Calculated properties

ordered In0.5Al0.5N in P3m1, point defect Al_In^×, 36 atoms/cell by PBE0@PBE → computed largest eigenvalue gap in the neighborhood of the Fermi level 2.878 eV, computed occupied-unoccupied gap 2.878 eV; vs measured: In0.5Al0.5N (alloy, wurtzite, P63mc): optical gap 2.56 eV (film, sputtered on sapphire, degenerate n-type 10^20-10^21 cm-3, Burstein-Moss shifted)